Computed values

formula & symmetry & system & functional & result \\
\hline
TaAuMg$_{2}$O$_{6}$ & P2$_{1}$/m & gap: HSE06, wavelength: 589, thickness: 500 & r2SCAN meta-GGA & calculated Kane energy at the minimum direct band gap 0.00 eV \\
VSnO$_{4}$ & Cmmm & - & r2SCAN+U & calculated Kane energy at the minimum direct band gap 0.07 eV; calculated offset of the absorption edge above E$_{g}$ 0.14 eV; 589 nm birefringence 0.397; n(589 nm) 2.66 \\
InAg$_{2}$BS$_{4}$ & I$\bar{4}$ & gap: HSE06, wavelength: 248, thickness: 500 & r2SCAN meta-GGA & calculated Kane energy at the minimum direct band gap 2.09 eV \\
Al$_{2}$Sr$_{3}$O$_{6}$ & I4/mmm & gap: HSE06, wavelength: 589, thickness: 500 & r2SCAN meta-GGA & calculated Kane energy at the minimum direct band gap 0.00 eV \\
GaZnLiSe$_{3}$ & Cm & - & r2SCAN+rVV10 & calculated Kane energy at the minimum direct band gap 1.87 eV \\
Al$_{2}$Ga$_{4}$O$_{9}$ & C2/m & - & r2SCAN meta-GGA & calculated Kane energy at the minimum direct band gap 2.40 eV \\
Cu2HgSiS4 & I-42m & - & r2SCAN+rVV10 & calculated Kane energy at the minimum direct band gap 2.27 eV \\
Ga$_{3}$In$_{2}$Y$_{3}$O$_{12}$ garnet & - & - & r2SCAN meta-GGA & calculated Kane energy at the minimum direct band gap 0.00 eV \\
Zn2GaO2N & Cmc21 & - & r2SCAN meta-GGA & calculated Kane energy at the minimum direct band gap 1.75 eV \\
Cu3Co3Te2O12 & I213 & - & r2SCAN+U & calculated Kane energy at the minimum direct band gap 0.00 eV; calculated offset of the absorption edge above E$_{g}$ 0.12 eV; 589 nm birefringence 0.100; n(589 nm) 2.34 \\
Ga$_{4}$Ba$_{3}$O$_{9}$ & P$\bar{1}$ & - & r2SCAN meta-GGA & calculated Kane energy at the minimum direct band gap 0.00 eV; calculated offset of the absorption edge above E$_{g}$ 0.29 eV \\
CdGeP$_{2}$ chalcopyrite & - & - & r2SCAN meta-GGA & calculated Kane energy at the minimum direct band gap 4.38 eV \\